DFT results

compound	space group	case	lab value	functional	remark	result
CaMg3O4	#221	temperature: 300	-	Boltzmann equation in r²SCAN	-	mean phonon thermal conductivity at 300 K calculated with the r2SCAN functional 13.1 W/(m K); lattice thermal conductivity along the least conductive direction at 300 K (BTE, r2SCAN) 13.06 W/(m K); ratio of maximum to minimum directional lattice thermal conductivity at 300 K from the Boltzmann transport equation with the r2SCAN functional 1.00; average relative linewidth ⟨Γ/ω⟩ at 300 K from the r2SCAN phonon Boltzmann equation 3.80 %; Wigner coherence term as a fraction of the total lattice thermal conductivity at 300 K (r2SCAN, Boltzmann transport) 5.00 %
yttrium oxyfluoride (YOF)	#15	temperature: 300	-	Boltzmann equation in r²SCAN	-	mean phonon thermal conductivity at 300 K calculated with the r2SCAN functional 2.23 W/(m K); lattice thermal conductivity along the least conductive direction at 300 K (BTE, r2SCAN) 2.16 W/(m K); ratio of maximum to minimum directional lattice thermal conductivity at 300 K from the Boltzmann transport equation with the r2SCAN functional 1.08; mean phonon Γ/ω (r2SCAN, 300 K) 3.6 %; Wigner coherence term as a fraction of the total lattice thermal conductivity at 300 K (r2SCAN, Boltzmann transport) 38.00 %
cesium niobate (CsNbO3)	#14	temperature: 300	-	Boltzmann equation in r²SCAN	-	mean phonon thermal conductivity at 300 K calculated with the r2SCAN functional 0.87 W/(m K); lattice thermal conductivity along the least conductive direction at 300 K (BTE, r2SCAN) 0.56 W/(m K); ratio of maximum to minimum directional lattice thermal conductivity at 300 K from the Boltzmann transport equation with the r2SCAN functional 2.63; average relative linewidth ⟨Γ/ω⟩ at 300 K from the r2SCAN phonon Boltzmann equation 3.20 %; Wigner coherence term as a fraction of the total lattice thermal conductivity at 300 K (r2SCAN, Boltzmann transport) 28.00 %
BaPbSi	#31	temperature: 300	-	Boltzmann equation in r²SCAN	-	mean phonon thermal conductivity at 300 K calculated with the r2SCAN functional 0.48 W/(m K); lattice thermal conductivity along the least conductive direction at 300 K (BTE, r2SCAN) 0.40 W/(m K); ratio of maximum to minimum directional lattice thermal conductivity at 300 K from the Boltzmann transport equation with the r2SCAN functional 1.43; average relative linewidth ⟨Γ/ω⟩ at 300 K from the r2SCAN phonon Boltzmann equation 4.50 %; Wigner coherence term as a fraction of the total lattice thermal conductivity at 300 K (r2SCAN, Boltzmann transport) 20.31 %
VBO4	#141	temperature: 300	-	Boltzmann equation in r²SCAN	-	mean phonon thermal conductivity at 300 K calculated with the r2SCAN functional 36.8 W/(m K); lattice thermal conductivity along the least conductive direction at 300 K (BTE, r2SCAN) 32.56 W/(m K); ratio of maximum to minimum directional lattice thermal conductivity at 300 K from the Boltzmann transport equation with the r2SCAN functional 1.39; average relative linewidth ⟨Γ/ω⟩ at 300 K from the r2SCAN phonon Boltzmann equation 0.70 %; Wigner coherence term as a fraction of the total lattice thermal conductivity at 300 K (r2SCAN, Boltzmann transport) 1.68 %
ZnGaON	#156	temperature: 300	-	Boltzmann equation in r²SCAN	-	mean phonon thermal conductivity at 300 K calculated with the r2SCAN functional 70.3 W/(m K); lattice thermal conductivity along the least conductive direction at 300 K (BTE, r2SCAN) 61.45 W/(m K); ratio of maximum to minimum directional lattice thermal conductivity at 300 K from the Boltzmann transport equation with the r2SCAN functional 1.22; average relative linewidth ⟨Γ/ω⟩ at 300 K from the r2SCAN phonon Boltzmann equation 0.74 %; Wigner coherence term as a fraction of the total lattice thermal conductivity at 300 K (r2SCAN, Boltzmann transport) 0.09 %
chalcopyrite beryllium silicon nitride	-	temperature: 300	-	Boltzmann equation in r²SCAN	-	mean phonon thermal conductivity at 300 K calculated with the r2SCAN functional 179.0 W/(m K); lattice thermal conductivity along the least conductive direction at 300 K (BTE, r2SCAN) 166.30 W/(m K); ratio of maximum to minimum directional lattice thermal conductivity at 300 K from the Boltzmann transport equation with the r2SCAN functional 1.23; average relative linewidth ⟨Γ/ω⟩ at 300 K from the r2SCAN phonon Boltzmann equation 0.15 %; Wigner coherence term as a fraction of the total lattice thermal conductivity at 300 K (r2SCAN, Boltzmann transport) 0.35 %
Be3Se2S	#36	temperature: 300	-	Boltzmann equation in r²SCAN	-	mean phonon thermal conductivity at 300 K calculated with the r2SCAN functional 44.3 W/(m K); lattice thermal conductivity along the least conductive direction at 300 K (BTE, r2SCAN) 42.31 W/(m K); ratio of maximum to minimum directional lattice thermal conductivity at 300 K from the Boltzmann transport equation with the r2SCAN functional 1.10; average relative linewidth ⟨Γ/ω⟩ at 300 K from the r2SCAN phonon Boltzmann equation 0.30 %; Wigner coherence term as a fraction of the total lattice thermal conductivity at 300 K (r2SCAN, Boltzmann transport) 0.20 %
Cs2CuNbTe4	#70	temperature: 300	-	Boltzmann equation in r²SCAN	-	mean phonon thermal conductivity at 300 K calculated with the r2SCAN functional 0.41 W/(m K); lattice thermal conductivity along the least conductive direction at 300 K (BTE, r2SCAN) 0.17 W/(m K); ratio of maximum to minimum directional lattice thermal conductivity at 300 K from the Boltzmann transport equation with the r2SCAN functional 4.28; average relative linewidth ⟨Γ/ω⟩ at 300 K from the r2SCAN phonon Boltzmann equation 5.99 %; Wigner coherence term as a fraction of the total lattice thermal conductivity at 300 K (r2SCAN, Boltzmann transport) 22.64 %
TiSnO4	Cmm2	temperature: 300	-	Boltzmann equation in r²SCAN	-	mean phonon thermal conductivity at 300 K calculated with the r2SCAN functional 13.1 W/(m K); lattice thermal conductivity along the least conductive direction at 300 K (BTE, r2SCAN) 8.95 W/(m K); ratio of maximum to minimum directional lattice thermal conductivity at 300 K from the Boltzmann transport equation with the r2SCAN functional 1.94; average relative linewidth ⟨Γ/ω⟩ at 300 K from the r2SCAN phonon Boltzmann equation 3.20 %; Wigner coherence term as a fraction of the total lattice thermal conductivity at 300 K (r2SCAN, Boltzmann transport) 4.00 %
CdGa4ON4	#156	temperature: 300	-	Boltzmann equation in r²SCAN	-	mean phonon thermal conductivity at 300 K calculated with the r2SCAN functional 50.7 W/(m K); lattice thermal conductivity along the least conductive direction at 300 K (BTE, r2SCAN) 17.71 W/(m K); ratio of maximum to minimum directional lattice thermal conductivity at 300 K from the Boltzmann transport equation with the r2SCAN functional 3.80; average relative linewidth ⟨Γ/ω⟩ at 300 K from the r2SCAN phonon Boltzmann equation 0.34 %; Wigner coherence term as a fraction of the total lattice thermal conductivity at 300 K (r2SCAN, Boltzmann transport) 0.31 %
Gd3PS3	#221	temperature: 300	-	Boltzmann equation in r²SCAN	without scattering by spins	mean phonon thermal conductivity at 300 K calculated with the r2SCAN functional 6 W/(m K); lattice thermal conductivity along the least conductive direction at 300 K (BTE, r2SCAN) 6.03 W/(m K); ratio of maximum to minimum directional lattice thermal conductivity at 300 K from the Boltzmann transport equation with the r2SCAN functional 1.00
zinc metaborate (ZnB2O4)	#82	temperature: 300	-	Boltzmann equation in r²SCAN	-	mean phonon thermal conductivity at 300 K calculated with the r2SCAN functional 28.6 W/(m K); lattice thermal conductivity along the least conductive direction at 300 K (BTE, r2SCAN) 28.31 W/(m K); ratio of maximum to minimum directional lattice thermal conductivity at 300 K from the Boltzmann transport equation with the r2SCAN functional 1.03; average relative linewidth ⟨Γ/ω⟩ at 300 K from the r2SCAN phonon Boltzmann equation 0.98 %; Wigner coherence term as a fraction of the total lattice thermal conductivity at 300 K (r2SCAN, Boltzmann transport) 0.76 %
strontium tungstate (SrWO4)	#14	temperature: 300	SrWO4 (I41/a): thermal conductivity = 3 W/(m K) (single crystal, 298 K)	Boltzmann equation in r²SCAN	-	mean phonon thermal conductivity at 300 K calculated with the r2SCAN functional 0.86 W/(m K); lattice thermal conductivity along the least conductive direction at 300 K (BTE, r2SCAN) 0.80 W/(m K); ratio of maximum to minimum directional lattice thermal conductivity at 300 K from the Boltzmann transport equation with the r2SCAN functional 1.17; average relative linewidth ⟨Γ/ω⟩ at 300 K from the r2SCAN phonon Boltzmann equation 7.89 %; Wigner coherence term as a fraction of the total lattice thermal conductivity at 300 K (r2SCAN, Boltzmann transport) 47.91 %
ReAlGe	#107	temperature: 300	-	Boltzmann equation in r²SCAN	-	mean phonon thermal conductivity at 300 K calculated with the r2SCAN functional 20.8 W/(m K); lattice thermal conductivity along the least conductive direction at 300 K (BTE, r2SCAN) 18.18 W/(m K); ratio of maximum to minimum directional lattice thermal conductivity at 300 K from the Boltzmann transport equation with the r2SCAN functional 1.22; average relative linewidth ⟨Γ/ω⟩ at 300 K from the r2SCAN phonon Boltzmann equation 0.58 %; Wigner coherence term as a fraction of the total lattice thermal conductivity at 300 K (r2SCAN, Boltzmann transport) 0.21 %
GdLuO3	#148	temperature: 300	-	Boltzmann equation in r²SCAN	without scattering by spins	mean phonon thermal conductivity at 300 K calculated with the r2SCAN functional 11.0 W/(m K); lattice thermal conductivity along the least conductive direction at 300 K (BTE, r2SCAN) 10.29 W/(m K); ratio of maximum to minimum directional lattice thermal conductivity at 300 K from the Boltzmann transport equation with the r2SCAN functional 1.11